Calculated properties

[LAK on r2SCAN+rVV10 geometries] 2H-MoS2 (P63/mmc) with O on 1% of the S sites (3.7×10²⁰ cm⁻³), bulk layered crystal, periodic array of neutral dopants, at the undoped r2SCAN+rVV10 lattice, no spin-orbit coupling (remark: not checked against measurements): Ω_cell × rms electron–dopant matrix element M_kk′ for k and k′ 0.79 Å⁻¹ apart at 0.01 eV from the band edge = 5 eV Å³
[HSE] wurtzite GaN (P63mc), interstitial Na, charge +1: d(Na–Ga) for the 4th–6th nearest Ga atoms = 2.55 Å, bond-stretching force constant k between Na and its 4th through 6th closest Ga atoms = 3.8 eV/Å²
[r²SCAN] HfO2 (010) (No. 29), polar orthorhombic structure, axes b < c < a, 20.1 Å slab, relaxed in the 1×1 cell, cut between atomic planes 0.71 Å apart, with O outermost on both sides, for the outermost O atom: z − z_bulk (z along the outward surface normal) = -0.07 Å, in-plane displacement from the bulk position = 1.47 Å, partial charge from Bader analysis = -1.23 e, closest O-Hf contact = 1.976 Å
[DD-PBE0 on HSE06 geometries] 4H-SiC (No. 186), complex of a boron-on-carbon substitution and a sulfur-on-carbon substitution, 4H polytype, charge 0, spin 1/2, on the hexagonal site of C and the quasi-cubic site of C, about C1 symmetry, nucleus: Si with 4 C at 1.88 to 1.89 Å, 2.72 Å from the atom with the most spin (remark: probably depends on the cell's size; rough, as it's sensitive to the k-mesh; the isotropic part lacks core polarization): isotropic part of the ²⁹Si hyperfine tensor = -31.4 MHz, A_dip(²⁹Si) (A∥ = A_iso + 2A_dip) = -1.74 MHz
[GGA-PBEsol] zinc blende GaN with Be on 16.7% of the cation sites and Si on 16.7% of the cation sites, stress-free, one quasi-random Ga32Be8Si8N48 cell (remark: not checked against measurements): a lattice parameter = 4.357 Å
[HSE06 on r2SCAN+rVV10 geometries] AbbA BaaB Ga2SSe homobilayer of GaSe-type layers, sequence S-Ga-Ga-Se / Se-Ga-Ga-S from the bottom up, stacking written from the bottom layer up, anion sites capitalized (remark: not checked against measurements): E_VBM relative to the top-surface vacuum level, at k = Γ + 0.17(K − Γ) = -6.343 eV, contribution of layer 1 from the bottom to the valence band maximum = 50 %, contribution of layer 2 from the bottom to the valence band maximum = 50 %, M-point conduction-band minimum (CBM) measured from the upper-surface vacuum level = -3.694 eV, layer-projected weight of the conduction band minimum (CBM) on layer 1 from the bottom = 50 %, layer-projected weight of the conduction band minimum (CBM) on layer 2 from the bottom = 50 %
[GGA-PBEsol] hcp Ru(0001) / 4 atomic planes of bcc Nb(110) / hcp Ru(0001) junction, lowest layer named first, shared in-plane supercell holding 11:9:11 surface cells, peak strain 0.2%, angle between close-packed rows across the lower interface 5°, across the upper 5° (remark: the same calculation in r2SCAN missed its lab check; an idealized interface): work of adhesion between the Nb and the upper Ru = 5.08 J m⁻²
[harmonic transition-state theory on RPBE//rev-vdW-DF2] reaction ZrBr2* + H* → ZrBr* + HBr* on Al-terminated D023-ZrAl3(110): log10 of the forward reaction rate per site in s⁻¹ at unit coverages and 200 °C = -6.3, log10 of the forward reaction rate per site in s⁻¹ at unit coverages and 300 °C = -2.9, log10 of the forward reaction rate per site in s⁻¹ at unit coverages and 400 °C = -0.5, log10 k_b (s⁻¹ per site, unit coverages) at 300 °C = 12.0
[DFT-LDA] (100)-oriented TiO2/ZrO2 superlattice in the rutile structure, alternating 7 and 1 cation planes, zero stress, space group P2/m, ideal rutile axes (remark: the same calculation in PBEsol on the r2SCAN+rVV10 structure missed its lab check; the rutile cell can't hold a distortion that may lower it): aa component of the electronic dielectric tensor = 7.15, ion-clamped dielectric constant along b = 7.20, high-frequency dielectric constant along c = 8.40
[ωB97M-V/SMD//B3LYP-D4] Sn–N bond cleavage in SnF3-NHSn(OH)3 (a cluster model of an oxidized tin nitride surface) by OH⁻ in aqueous solution, 3 extra explicit H2O, [etchant] = 1 M, hydrolysis pathway (remark: this method missed its lab check; the change with temperature is unreliable; rough, as its top isn't a saddle; the metal has fewer neighbors than in many solids, so may react far more easily than its film; the metal may hold too few waters; ωB97M-V's barriers on metals are below measured ones; forms with a further bridge, which can be much lower, were left out): ΔG‡ at 80 °C (maximum rise in G from the reactants or any prior minimum) = 91.7 kJ/mol, log10 of the reaction rate per bond in 1/s from the Eyring equation at 80 °C with 1 M etchant = -0.7
[vdW-DF2] clean ZrN(100) with adsorbed O2, adsorbed without dissociation, 0.73/nm²: d_min(O_ads-Zr_surf) = 2.08 Å
[r²SCAN] Cu (No. 225), Ta_Cu–F_Cu defect pair, 108-site supercell, pair separation 4.44 Å, ideal site separation 4.37 Å, 1 common host neighbor (remark: this method missed its lab check on indium's pairs in Cu and Ag; the interaction reaches far, so further shells and periodic images may matter): E_bind (> 0 attractive, < 0 repulsive) = 0.077 eV
[TASK on r2SCAN geometries] Zn-doped BAs (F-43m, 5.7×10²⁰ cm⁻³, 1.56% of B sites substituted), regularly spaced neutral dopants, constrained to the pristine r2SCAN cell, no SO coupling (remark: not checked against measurements): valence band edge shift due to doping (lowest split component) = -0.717 eV, spectral weight w of the lowest-lying state split from the VB edge = 12 %, energy shift upon doping of the second-lowest component of the split valence band maximum = 0.165 eV, VBM spectral weight (second split component from the bottom) = 86 %
[PBE0-D3(BJ) on r2SCAN+rVV10 geometries] glassy InGaZnO4, reaction Ga-O + NH3 → Ga-NH2 + H-O of one molecule with one Ga-O bond, at one 1.91 Å bond of the attacked GaO5 unit, selected for low transition-state energy, the leaving O bound to 2 Ga and 1 In at 104° and 105° from the bond (remark: a learned potential made the glass): theoretical E_g(Γ) before the molecule arrives = 3.34 eV, theoretical Γ-point electronic gap of the cell in the initial state (molecule in place, not yet reacted) = 3.42 eV, theoretical E_LUMO − E_HOMO at Γ for the TS cell = 3.19 eV, theoretical supercell band gap at Γ in the product state = 3.26 eV
[r2SCAN+rVV10 on rev-vdW-DF2 geometries] bare WC(0001), ending in W, ordered monolayer of the amine C10H6F17N (R-NH2 → RNH2*, R = 1H,1H,2H,2H-perfluorodecyl), 2.73 molecules per nm², 1 per cell (remark: this kind of calculation missed its lab check; such changes were mostly too negative): work function shift relative to the uncoated surface = -1.33 eV
[r2SCAN on r2SCAN+rVV10 geometries] bare β-Si3N4(0001), surface Si atom (bonded to 3 N, and to O of the adsorbate; 0.3 Å below the adsorbate-free surface's top heavy atom; Si-N 1.70 to 1.76 Å, Si-adsorbate O 1.65 Å) beside intact adsorbed Si(OEt)4, coverage 0.67 per nm² (remark: the surface is metastable, as it has a lower form; partly dissociated, with a bond stretched by over 18%): Bader atomic charge q(Si) in the electronic ground state = 3.10 e, final-state Bader charge of Si, including the core-hole charge = 3.10 e
[r2SCAN+rVV10] 2H-MoS2:Zr (P63/mmc, [Zr] = 7.7×10²⁰ cm⁻³, 4.17% of Mo sites), bulk layered crystal, neutral periodic doping, lattice not relaxed after doping (undoped r2SCAN+rVV10), site symmetry -6m2 (remark: not checked against measurements): mean Zr nearest-neighbour bond length = 2.510 Å, distance of Zr from the ideal lattice position = 0.00 Å, avg. NN bond length of the replaced host atom (undoped) = 2.405 Å
[HSE] cubic Y2O3 (No. 206), complex of a calcium-on-yttrium substitution and a hafnium-on-yttrium substitution, charge -1, spin 1/2, on the Y site with 6 O at a mean 2.28 Å and the Y site with 6 O at a mean 2.28 Å, about C1 symmetry, nucleus: Ca with 6 O at 2.35 to 2.46 Å, part of the defect, 5.4 Å from the atom with the most spin (remark: the isotropic part lacks core polarization): principal ⁴³Ca hyperfine coupling smallest in magnitude = -0.44 MHz, ⁴³Ca hyperfine tensor eigenvalue of intermediate absolute value = -0.45 MHz, largest-magnitude principal value of the ⁴³Ca hyperfine tensor = -0.49 MHz
[ωB97M-V//ωB97X-D3(BJ)] Ni(dmap)2 + CH3 → Ni(CH3N(CH3)CH2CH(CH2)O)(dmap) + CH4 in the gas phase, dmap: 1-dimethylamino-2-propoxide (remark: this method missed its lab check on activation energies): enthalpy of activation at 298 K (doublet pathway, from separated reactants) = 53.3 kJ/mol
[GGA-PBEsol] α-cristobalite SiO2(101) surface with 4.9 single silanol groups per nm², band of the torsion of OH bonded to Mo (the lower in wavenumber of 2 such; one mode per cell) at the reacting site after the step O-MoCl3(OH)* + H2O → O-MoCl2(OH)2* + HCl (earlier: MoCl5 binds at O-H and loses Cl as HCl, then H2O replaces the grafted group's Cl with OH, releasing HCl), cell covering 1.6 square nanometres (remark: such values missed their lab check in r2SCAN+rVV10; the product may have lower forms): harm. freq. = 463 cm^-1
[LC-ωPBE-D3(BJ)/SMD//B3LYP-D4] aqueous cleavage of the Si-O bond of Si(CH3)2-O in the ring Si(CH3)2O(SiH2O) (a cluster model of a low-k organosilicate) by HF with H3O⁺, 3 additional explicit water molecules, 1 M preassociated etchant, associative pathway (remark: this method missed its lab check): Gibbs free energy of the reactant complex relative to the separated reactants at 25 °C = 27.8 kJ/mol, Gibbs energy of activation for TS1 measured from the separated reactants (Si-F formation and H transfer, 25 °C) = 41.0 kJ/mol, G(first intermediate, adduct) − G(separated reactants) at 25 °C = 43.2 kJ/mol, Gibbs energy ΔG of the 2nd intermediate (addition complex) relative to the infinitely separated reactants at 25 °C = 28.1 kJ/mol, ΔG(TS3, Si–O cleavage) vs. separated reactants at 25 °C = 39.0 kJ/mol, ΔG_PC relative to isolated reactants (T = 25 °C) = -93.6 kJ/mol
[r2SCAN ΔSCF on r2SCAN+rVV10 geometries] hydroxylated cubic bixbyite In2O3(111) (3.4 bridging OH/nm²), C atom (in C4H13N2OSn; bonded to 3 H and N; one of 4 alike) of the adsorbed product of the step O-Sn(NMe2)3* + H2O → O-Sn(NMe2)2(OH)* + HNMe2 (earlier: Sn(NMe2)4 binds at O-H and loses NMe2 as HNMe2), adsorbed at an areal density of 0.56/nm² (remark: its lab check passed, but had no case like this; the product may have lower forms): E_B(C 1s) (adsorbate-free surface E_vac = 0, calibrated to one experimental line) = 289.73 eV
[PW6B95-D3(BJ)//ωB97X-D3(BJ)] gas-phase oxidative addition Rh(EtCp) + GeH4 → RhH(EtCp)(GeH3) (remark: the same calculation in ωB97M-V missed its lab check on transition metals' reaction enthalpies; a species has a lower isomer): H(products) − H(reactants) at 298 K = -167.2 kJ/mol
[r2SCAN+rVV10] MoO2Cl2 adsorbate on graphite(0001), adsorbed without dissociation, 0.77/nm²: adsorbate charge state from Bader charge analysis (net charge, electron gain negative) = -0.06 e, adsorption-induced work function change = 0.53 eV